First-principles data

alpha-PdCl2 (Pnnm)
functional: r2SCAN+rVV10
theoretical band-gap energy: 0.76 eV

SrCuSi (P-6m2)
functional: r2SCAN
theoretical band-gap energy: 0.00 eV

AgAlSn2P4 (I-4)
functional: HSE06
theoretical lowest direct bandgap: 1.25 eV

CsRbP2S6 (Imm2)
functional: HSE06
mean atomic volume: 31.7 Å^3/atom